SevenNet-l3i5 (machine-learned potential) gives SrAuSn (space group P4/nmm, no. 129) an elastic constant C44 of 9.54 GPa, a Poisson's ratio (Hill average) of 0.357, a longitudinal speed of sound in a polycrystal of 2.570 km/s, a transverse speed of sound in a polycrystal of 1.213 km/s and an elastic Debye temperature of 131.8 K.
MACE-MPA-0 (machine-learned potential) predicts that YScSi (space group I4/mmm, no. 139) has an elastic constant C44 of 49.46 GPa, a Poisson's ratio (Hill average) of 0.222, a longitudinal speed of sound in a polycrystal of 5.923 km/s, a transverse speed of sound in a polycrystal of 3.542 km/s and an elastic Debye temperature of 411.2 K.
PET-OMAD-S (machine-learned potential) gives Na2InAsI6 (space group R3) an elastic constant C44 of 8.68 GPa, a Poisson's ratio (Hill average) of 0.348, a longitudinal speed of sound in a polycrystal of 2.258 km/s, a transverse speed of sound in a polycrystal of 1.091 km/s and an elastic Debye temperature of 108.7 K.
MACE-MPA-0 (machine-learned potential) predicts that Ta₃CuZn₂ (space group P4/mmm, no. 123) has an elastic constant C44 of 106.7 GPa, a Poisson's ratio (Hill average) of 0.335, a longitudinal speed of sound in a polycrystal of 4.244 km/s, a transverse speed of sound in a polycrystal of 2.116 km/s and an elastic Debye temperature of 282.6 K.
PET-MAD-S 1.6 (machine-learned potential) predicts that Mg₂YAg₃ (space group P4/mmm, no. 123) has an elastic constant C44 of 38.74 GPa, a Poisson's ratio (Hill average) of 0.318, a longitudinal speed of sound in a polycrystal of 3.881 km/s, a transverse speed of sound in a polycrystal of 2.004 km/s and an elastic Debye temperature of 245.9 K.
PET-OMat-S (machine-learned potential) predicts that MoNi₃Al₂ (space group P4/mmm, no. 123) has an elastic constant C44 of 136.7 GPa, a Poisson's ratio (Hill average) of 0.344, a longitudinal speed of sound in a polycrystal of 5.993 km/s, a transverse speed of sound in a polycrystal of 2.920 km/s and an elastic Debye temperature of 422.3 K.
DFT-PBEsol predicts that ordered In₀.₄Ga₀.₆As₀.₂Sb₀.₈ (space group R3m, no. 160) has an elastic constant C44 of 23.60 GPa, a Poisson's ratio (Hill average) of 0.278, a Vickers hardness (empirical estimate) of 3.907 GPa, a longitudinal speed of sound in a polycrystal of 3.877 km/s, a transverse speed of sound in a polycrystal of 2.149 km/s and an elastic Debye temperature of 230.2 K.
BEEF-vdW predicts that CaLiZrIn (space group F-43m) has an elastic constant C44 of 39.47 GPa, a Poisson's ratio (Hill average) of 0.244, a longitudinal speed of sound in a polycrystal of 4.434 km/s, a transverse speed of sound in a polycrystal of 2.580 km/s and an elastic Debye temperature of 294.0 K.
PET-OMat-S (machine-learned potential) gives BeZnSnPbSb₄ (space group I4̄, no. 82) an elastic constant C44 of 28.07 GPa, a Poisson's ratio (Hill average) of 0.282, a longitudinal speed of sound in a polycrystal of 3.446 km/s, a transverse speed of sound in a polycrystal of 1.898 km/s and an elastic Debye temperature of 199.8 K.
PET-OMAD-S+D3(BJ) (machine-learned potential) gives ordered ZnS₀.₂Se₀.₄Te₀.₄ (space group R3m, no. 160) an elastic constant C44 of 21.79 GPa, a Poisson's ratio (Hill average) of 0.318, a longitudinal speed of sound in a polycrystal of 4.201 km/s, a transverse speed of sound in a polycrystal of 2.172 km/s and an elastic Debye temperature of 254.1 K.
PET-OMat-S (machine-learned potential) gives ScCuOS (space group P4/nmm, no. 129) an elastic constant C44 of 2.79 GPa, a Poisson's ratio (Hill average) of 0.404, a longitudinal speed of sound in a polycrystal of 5.124 km/s, a transverse speed of sound in a polycrystal of 2.053 km/s and an elastic Debye temperature of 288.7 K.
PET-OMat-S (machine-learned potential) predicts that RbKMgCl₄ (space group I4mm, no. 107) has an elastic constant C44 of 6.88 GPa, a Poisson's ratio (Hill average) of 0.291, a longitudinal speed of sound in a polycrystal of 3.805 km/s, a transverse speed of sound in a polycrystal of 2.065 km/s and an elastic Debye temperature of 223.0 K.